Calculated properties

Neutral hydrogen at an interstitial site in MgZnGe₃O₈ [Cm, monoclinic] (26 atoms per supercell, pure elements as reference) was studied in HSE (remark: doubtful: it includes the strain energy of another functional's geometry), where its formation enthalpy equals 2.3 eV. Within vdW-DF, La3Rh9P2 [P-3m1] is found to have an average DOS within approximately ±0.4 eV of the Fermi level of 0.634 states/eV per atom. A potassium atom occupying a strontium lattice site in strontium zirconium manganese oxide Sr₂ZrMnO₆ [Fm-3m, cubic] (substitution level 1/8) was studied in vdW-DF-C09 (remark: not the ground state), where its total spin moment per cell equals 11 μ_B and its highest spin moment of any atom equals 2.373 μ_B. An ultrathin sheet of Y₂CBr₂ [R-3m, rhombohedral] (2-layer) was studied in HSE06+D3, where its calculated minimum direct band gap equals 1.707 eV and its hole conductivity effective mass (directional harmonic mean) equals 0.740 m0.